DFT results

Formula, Space group, System, Theory, Remark, "Equilibrium activation energy of diffusion by Nb vacancies, from its most stable site (Nb-rich) [eV]", "Equilibrium activation energy of diffusion by Nb vacancies, from its most stable site (N-rich) [eV]"
Nb2N, "P-31m, trigonal", "Pt impurity, element-rich limits at μi = μi(pure element) or where a vacancy formation energy reaches zero, other compounds neglected", RPBE on r²SCAN geometries, the same calculation in r2SCAN missed its lab check, 5.34, 4.12